Relaxed structures from a DFT study of one impact of a neutral 15 eV Ar atom on initially bare Cu(111), after adding 9.1 Cl per nm²; incident along the normal, aimed at a point 0.1 Å from the middle of the widest gap between the top atoms, on a line that passes 0.09 Å from Cu 0.5 Å below the top and 1.39 Å from Cu 2.5 Å below the top

They can include metastable forms, forms that only their symmetry keeps from distorting, and reference structures, such as a clean host or a free molecule. Many lattices were held, and may come from another functional. Learned potentials proposed many of the starting structures, and made any amorphous part.

A slab after an impact (18 Cl and 180 Cu atoms), relaxed in r2SCAN with the first 36 atoms held:
198
Lattice="13.0813 7.5525 0 -13.0813 7.5525 0 0 0 24.1" pbc="T T F"
Cu 0.727 1.259 2
Cu -1.453 2.518 2
Cu 2.907 2.518 2
Cu -3.634 3.776 2
Cu 0.727 3.776 2
Cu 5.087 3.776 2
Cu -5.814 5.035 2
Cu -1.453 5.035 2
Cu 2.907 5.035 2
Cu 7.267 5.035 2
Cu -7.994 6.294 2
Cu -3.634 6.294 2
Cu 0.727 6.294 2
Cu 5.087 6.294 2
Cu 9.448 6.294 2
Cu -10.174 7.553 2
Cu -5.814 7.553 2
Cu -1.453 7.553 2
Cu 2.907 7.553 2
Cu 7.267 7.553 2
Cu 11.628 7.553 2
Cu -7.994 8.811 2
Cu -3.634 8.811 2
Cu 0.727 8.811 2
Cu 5.087 8.811 2
Cu 9.448 8.811 2
Cu -5.814 10.07 2
Cu -1.453 10.07 2
Cu 2.907 10.07 2
Cu 7.267 10.07 2
Cu -3.634 11.329 2
Cu 0.727 11.329 2
Cu 5.087 11.329 2
Cu -1.453 12.588 2
Cu 2.907 12.588 2
Cu 0.727 13.846 2
Cu -0.728 1.268 4.048
Cu -2.908 2.52 4.049
Cu 1.448 2.519 4.044
Cu -2.911 5.034 4.043
Cu 5.804 5.026 4.042
Cu -9.446 6.296 4.042
Cu -5.089 6.288 4.042
Cu -0.715 6.296 4.045
Cu 3.632 6.287 4.041
Cu 7.995 6.292 4.04
Cu -11.637 7.554 4.026
Cu -2.9 7.553 4.024
Cu 5.815 7.553 4.023
Cu 10.183 7.555 4.047
Cu -9.444 8.805 4.04
Cu -5.086 8.82 4.038
Cu -0.714 8.805 4.041
Cu 3.634 8.821 4.038
Cu 7.997 8.813 4.039
Cu -7.267 10.068 4.05
Cu -2.907 10.074 4.041
Cu 1.453 10.07 4.044
Cu 5.81 10.081 4.043
Cu -5.093 11.337 4.05
Cu -0.73 11.324 4.05
Cu 3.631 11.34 4.048
Cu 1.445 12.589 4.039
Cu -0.73 13.847 4.047
Cu -5.093 3.77 4.053
Cu -0.732 3.785 4.054
Cu 3.629 3.765 4.05
Cu -7.267 5.038 4.056
Cu 1.453 5.034 4.054
Cu -7.258 7.552 4.051
Cu 1.467 7.552 4.053
Cu -2.907 12.589 4.051
Cu 2.176 1.256 6.047
Cu -10.908 6.301 6.045
Cu -2.176 6.298 6.044
Cu 6.532 6.292 6.042
Cu -4.354 7.554 6.04
Cu 4.36 7.555 6.041
Cu -2.172 8.81 6.041
Cu 6.536 8.815 6.042
Cu 0 0.008 6.055
Cu -2.171 1.274 6.085
Cu -0.014 2.548 6.083
Cu -2.197 3.784 6.091
Cu 2.166 3.773 6.094
Cu 6.523 3.78 6.079
Cu -4.376 5.013 6.08
Cu 4.34 5.011 6.079
Cu -8.717 5.053 6.089
Cu 0.007 5.051 6.097
Cu 8.723 5.051 6.085
Cu -6.527 6.284 6.095
Cu 2.19 6.282 6.091
Cu -8.695 7.55 6.078
Cu 0.036 7.551 6.078
Cu 8.744 7.552 6.07
Cu -6.525 8.821 6.083
Cu 2.195 8.825 6.079
Cu -8.719 10.052 6.08
Cu -4.369 10.099 6.073
Cu 0.007 10.058 6.08
Cu 4.349 10.1 6.076
Cu 8.72 10.057 6.084
Cu -2.193 11.329 6.091
Cu 2.165 11.34 6.076
Cu 6.524 11.332 6.091
Cu -0.018 12.571 6.077
Cu -2.172 13.841 6.088
Cu 0.715 1.289 8.072
Cu 2.905 2.517 8.112
Cu -1.453 5.045 8.115
Cu 7.263 5.037 8.101
Cu -3.644 6.273 8.062
Cu 5.067 6.278 8.061
Cu -10.159 7.552 8.069
Cu -5.803 7.553 8.109
Cu -1.42 7.552 8.059
Cu 2.904 7.554 8.11
Cu 7.287 7.553 8.056
Cu 11.632 7.561 8.111
Cu -3.636 8.838 8.055
Cu 5.075 8.833 8.06
Cu -1.452 10.069 8.106
Cu 7.26 10.075 8.109
Cu 2.905 12.595 8.109
Cu 0.708 13.835 8.069
Cu -1.479 2.561 8.182
Cu -3.658 3.738 8.183
Cu 5.063 3.738 8.167
Cu 0.703 3.82 8.201
Cu -5.839 5.001 8.212
Cu 2.882 4.999 8.204
Cu -7.952 6.295 8.193
Cu 0.775 6.294 8.211
Cu 9.489 6.296 8.185
Cu -7.954 8.808 8.165
Cu 0.775 8.817 8.171
Cu 9.485 8.817 8.169
Cu -5.834 10.108 8.166
Cu 2.887 10.112 8.163
Cu 0.704 11.302 8.163
Cu -3.651 11.374 8.199
Cu 5.066 11.372 8.196
Cu -1.479 12.56 8.191
Cu -11.635 7.559 10.037
Cu -2.901 7.553 10.022
Cu 5.813 7.554 10.028
Cu -0.683 1.258 10.102
Cu 1.468 2.486 10.106
Cu -2.922 5.075 10.097
Cu 5.796 5.087 10.085
Cu -9.488 6.304 10.103
Cu -5.047 6.328 10.11
Cu -0.769 6.308 10.113
Cu 3.659 6.327 10.109
Cu 7.953 6.309 10.092
Cu -9.475 8.777 10.093
Cu -5.032 8.808 10.086
Cu -0.759 8.776 10.087
Cu 3.675 8.804 10.088
Cu 7.961 8.778 10.09
Cu -2.896 10.032 10.102
Cu 5.822 10.027 10.104
Cu 1.435 12.635 10.092
Cu -0.703 13.882 10.108
Cu -5.101 3.767 10.293
Cu -0.73 3.79 10.281
Cu 3.627 3.774 10.281
Cu -7.252 7.547 10.264
Cu 1.459 7.551 10.292
Cu 10.183 7.552 10.261
Cu -5.086 11.348 10.277
Cu -0.742 11.329 10.262
Cu 3.635 11.341 10.27
Cu -7.261 10.077 10.445
Cu 1.448 10.071 10.447
Cu -2.913 2.513 10.52
Cu -7.263 5.032 10.529
Cu 1.449 5.042 10.532
Cu -2.909 12.592 10.529
Cl -6.022 8.607 12.047
Cl -1.658 1.045 12.07
Cl 0.809 3.213 12.083
Cl -2.267 4.329 12.07
Cl 6.452 4.332 12.053
Cl -5.364 5.39 12.085
Cl 3.346 5.39 12.085
Cl -8.52 6.498 12.077
Cl 0.191 6.504 12.094
Cl 8.915 6.497 12.073
Cl 2.704 8.608 12.06
Cl -9.158 9.719 12.059
Cl -0.439 9.724 12.051
Cl 8.273 9.707 12.073
Cl -3.552 10.761 12.08
Cl 5.173 10.764 12.082
Cl 2.096 11.881 12.055
Cl -1.011 12.94 12.081
